Sn-doped GaN (P63mc, 2.78% of N sites substituted, 1.2×10²¹ cm⁻³) (periodic dopants in charge state q = 0, undoped lattice parameters from r2SCAN, w/o SOC) was studied in HSE06 on r²SCAN geometries (remark: not checked against measurements), where its theoretical mean energy of the lowest majority-spin Sn p level in the gap (above the valence band edge) equals 1.09 eV, its theoretical bottom of the lowest majority-spin Sn p level in the gap (above the valence band edge) equals 1.09 eV, its theoretical top of the lowest majority-spin Sn p level in the gap (above the valence band edge) equals 1.09 eV, its filling of the lowest majority-spin Sn p level in the gap equals 100 % and its share on Sn of the lowest majority-spin Sn p level in the gap equals 38 %.